crystal  functional  remark  per-atom formation energy [eV atom⁻¹]
amorphous Si77Y14Al9 oxynitride with 36% N  r²SCAN  a learned potential made the glass  -2.295
Al0.59Si0.41Ox glass  r²SCAN  a learned potential made the glass  -3.016
amorphous Ge20Ga12Te68  r²SCAN+D3  a learned potential made the glass  -0.0482
Si-Sc-Mg-O-N glass (cation ratio Si:Sc:Mg = 76:14:10, N/(N+O) = 0.15)  r²SCAN  a learned potential made the glass  -2.678